PBEsol+D3 predicts that GaAlN2 (P3m1) has a hole mass (harmonic mean over directions) of 0.606 m_e.
PBE gives rhombohedral ordered In₁.₅Al₀.₅O₃ (R3, #146) (remark: doubtful) a hole mass (harmonic mean over directions) of 1.721 m_e.